r²SCAN+SOC gives YbClF in P4/nmm an electronic band gap at the r2SCAN+SOC level of 0.50 eV. r²SCAN+SOC gives Pb2MgTeO6 in Fm-3m an electronic band gap at the r2SCAN+SOC level of 3.19 eV.